amorphous In-Ga-Zn-O (In:Ga:Zn = 2:1:2), O atom (bonded to 1 In, 1 Ga and 1 Zn; 2.80 Å from the defect) at interstitial H (charge +1; as a hydroxyl; nearest metals Zn at 2.5 Å, Zn at 2.5 Å, Zn at 2.5 Å, In at 2.6 Å and In at 2.7 Å) by r2SCAN (remark: such values missed their lab check; a learned potential made the glass; the structure isn't a minimum in HSE06) → oxygen-17 quadrupolar coupling C_Q 4.11 MHz, electric field gradient asymmetry parameter 0.55
amorphous In-Ga-Zn oxide (In:Ga:Zn = 2:3:1), O atom (bonded to 2 Ga and 1 Zn at 1.87 to 1.99 Å), defect-free, quenched sample 2 by LAK on r2SCAN geometries (remark: such values missed their lab check; a learned potential made the glass) → oxygen-17 quadrupolar coupling C_Q -2.51 MHz